DFT results

Q: What does GFN1-xTB (tight binding) give for AlGa$_2$P$_3$ (Cm) (Cm ordering, 44% unlike pairs)?
A: The relative energy vs. the Cm ordering with 39% heteroatomic pairs is -3.735 meV atom⁻¹.

Q: What does PET-OMat-S (machine-learned potential) give for ordered GeSe$_{0.5}$Te$_{0.5}$ (Cm) (Cm ordering, 56% unlike pairs)?
A: The relative energy vs. the Cm ordering with 39% heteroatomic pairs is -1.524 meV atom⁻¹.